DFT results

We ran r2SCAN+rVV10 on a surface Si atom (bonded to Si, and to 3 F of the adsorbate; 2.3 Å above the adsorbate-free surface's top heavy atom) beside reacted ClF3 (split into Cl (on Si) and 3 × F (on Si)) on Si(110) slab with every first-layer Si singly terminated by H (coverage 0.80 × 10¹⁴ cm⁻²) (remark: other products may be lower) and found that its d(Si–Si) is 2.33 angstrom and its substrate–adsorbate bond distance d(Si–F) is 1.58 angstrom. When a Ga atom (bonded to 4 O; 2.92 Å from the defect) at interstitial H (charge +1; as a hydroxyl; nearest metals Zn at 2.4 Å, Ga at 2.4 Å, Zn at 2.5 Å, Zn at 2.7 Å and Ga at 2.9 Å) in a-GaZnO (Ga:Zn = 1:2) is calculated with r²SCAN (remark: not checked against measurements; a learned potential made the glass; without the cell's charged background, about 0.2 eV higher per unit of positive charge; with the core hole its sign may differ), the Ga 1s binding energy shift without final-state effects, relative to the Ga average in the defect-free film is -0.37 eV and the initial-state chemical shift of the Ga 1s XPS binding energy from the same atom's defect-free value is 0.18 eV. We ran rev-vdW-DF2//r2SCAN+rVV10 on the reaction O-H* + O-Ga(NMe2)2* → (O)2Ga(NMe2)* + HNMe2 (later ligand exchange; following O-H* + Ga(NMe2)3 → O-Ga(NMe2)2* + HNMe2; the grafted Ga is bonded to one O and one OH of the surface) on a-SiO2 at a surface coverage of 4.1 OH/nm² (1.45 nm² supercell) (remark: r2SCAN+rVV10 missed its lab check on barriers; one patch of a glass that a learned potential made; the path ends above the lowest product, and the step's own rise may be far lower; the starting surface has a lower form) and found that its maximum rise in energy from any state to a later one on the full reaction and desorption profile is 2.24 eV. We ran harmonic transition-state theory on rev-vdW-DF2 on the reaction Ru(EtCp)(dmpd)* → Ru(CH3C(CH2)CHC(CH2)CH2)(EtCp)* + H* on Ru(10-15) precovered with 5.9 CO per nm² (1.69 nm² cell, dmpd: 2,4-dimethylpentadienyl) (remark: this method missed its lab check on clean surfaces' barriers; may be too fast, as any rise to the separated fragments isn't counted) and found that its log10 of the forward rate coefficient in s⁻¹ at 200 °C is 5.0, its log10 of the forward rate coefficient in s⁻¹ at 300 °C is 6.5 and its log10 of the forward rate coefficient in s⁻¹ at 400 °C is 7.5. When the reaction AlH(CH3)2* + RuCl4* → AlH(CH3)2Cl* + RuCl3* on Al/Ru-terminated RuAl(110) is calculated with RPBE//rev-vdW-DF2 (remark: close to its periodic image, so may depend on the cell's size; the barrier may be too low, as DFT didn't follow the whole path), the activation energy relative to the separately adsorbed reactants is 1.30 eV. We ran LDA on a bilayer of boron phosphide on MoSSe (S-Mo-Se from the bottom) sliding from AbA Bc to AbA Ca stacking (sites lettered from the bottom, anions in capitals, strained to a common lattice) (remark: not checked against measurements) and found that its lattice parameter is 3.181 angstrom. We ran r2SCAN+rVV10 on the initially bare GaAs(110) surface at HBr coverage of 2.2 nm⁻² (1.35 nm² surface cell) (remark: from a provisional projection) and found that its average Br–Ga ICOHP of added Br bonded to 1 Ga is -5.99 eV and its mean bromine–gallium bond order (ICOBI) for added bromine bound to 1 Ga is 0.90. We ran r2SCAN (VASP) on Te solute atom at an Au lattice site, coherent TB on (111), in gold (space group No. 225) (bulk site taken as the zero of energy) (remark: not checked against measurements) and found that its site energy at 0.0 Å from the fault center (hexagonal stacking) is -0.066 eV, its E_seg (cubic stacking, 2.4 Å from the fault midplane) is -0.058 eV and its E_seg (cubic stacking, 4.8 Å from the fault midplane) is -0.006 eV. We ran r2SCAN + T-matrix and Boltzmann transport on Fe_{Zr} in monoclinic ZrO2 (defect conc. 1E20/cm3, q = -1, 5 unpaired e⁻, directional avg., excl. free-carrier scattering) (remark: this method missed its lab check on dopants that give free carriers; the defect's scattering is probably a little low; leaves out scattering by the defect's spin or reorientation; the host's anharmonic force constants fit less well than usual) and found that its drop in κ_lat at T = 300 K is 15 % and its 1/κ_defective − 1/κ_pristine at 300 K is 16 m K/kW. When diffusion of the pair of substitutional Cu and a vacancy on Ni sites along the Σ9 (221)[1-10] symmetric tilt grain boundary in CsCl-type NiAl is calculated with RPBE (remark: not checked against measurements; a lower path may exist), the barrier height for diffusive migration along [1-10] is 1.90 eV. We ran LAK ΔSCF on r2SCAN geometries on an O atom (of a hydroxyl; neighbours In at 2.15 Å (which has 5 O), Zn at 2.30 Å (5 O), In at 2.42 Å (5 O); H at 0.974 Å; 0.97 Å from the defect) at interstitial H (charge +1; as a hydroxyl; nearest metals Zn at 2.6 Å, In at 2.6 Å, In at 2.7 Å, Zn at 2.9 Å and Ga at 3.2 Å) in amorphous InGaZnO4 cooled from the melt at 270 K/ps (remark: a learned potential made the glass; includes a lasting rearrangement of the glass; without the cell's charged background, about 0.2 eV higher per unit of positive charge) and found that its O 1s core-level binding energy shift relative to the O average in the defect-free film is 1.31 eV. When perovskite-phase SrZrO3 with 2 niobium substituted for zirconium and 1 strontium vacancy for every 8 formula units (lowest in energy of the arrangements tried, cell shape and volume relaxed, space group P1) is calculated with r2SCAN+rVV10 (remark: not checked against measurements), the average Sr–ligand bond length is 2.696 angstrom, the shortest nearest-neighbour bond length at Sr sites is 2.500 angstrom, the Sr-site ECoN is 8.7, the largest strontium shift from the ideal position is 0.18 angstrom, the average Zr–ligand bond length is 2.089 angstrom and the shortest nearest-neighbour bond length at Zr sites is 2.036 angstrom. When an O atom (neighbours In at 2.06 Å (which has 4 O), In at 2.10 Å (5 O), In at 2.21 Å (6 O); 2.65 Å from the defect) at an O vacancy (charge +2; the missing O was bonded to 3 In; nearest metals In at 2.1 Å, In at 2.2 Å, In at 2.5 Å, In at 3.4 Å and In at 3.8 Å) in In2O3 in the amorphous state is calculated with r2SCAN with a full core hole (remark: such values missed their lab check; a learned potential made the glass), the O K-edge onset energy relative to that of the same atom in the defect-free cell is -0.60 eV and the shift of the intensity-weighted mean energy of the O K-edge absorption vs. the same atom with the defect absent is 0.06 eV. We ran RPBE on r2SCAN geometries on the recoil ejection of Cl from the surface of initially clean Ge(100)-p(2×2) (asymmetric dimers) with 4.7 HCl/nm² added (outermost Cl coordinated to 1 Ge of the surface, kicked straight out along the normal, lateral cell area 1.28 nm², 0 K) (remark: the same calculation in r2SCAN missed its lab check on differences between elements' cohesive energies) and found that its frozen-geometry removal energy E_rem of neutral Cl is 3.44 eV. We ran GGA-PBEsol on N diffusion along the Σ3 (110) twist grain boundary in bcc Mo (remark: the same calculation in r2SCAN missed its lab check) and found that its Arrhenius activation energy for diffusion along [1-12], including any point-defect formation term is 1.69 eV, its Arrhenius activation energy for diffusion along [1-1-1], including any point-defect formation term is 1.68 eV, its minimum activation energy over directions, referenced to bulk diffusion is 0.89 eV and its difference between grain-boundary and bulk activation energies plus segregation energy (lowest-barrier direction) is -0.46 eV. When the band of the Mo-F stretch of F bonded to Mo (one mode per cell) at the reacting site after the step MoF6 → MoF5* + F* on bare W(110) (1.1 nm² cell) is calculated with GGA-PBEsol (remark: the product may have lower forms), the mean bond length ⟨r⟩ of the stretching bonds is 1.900 angstrom.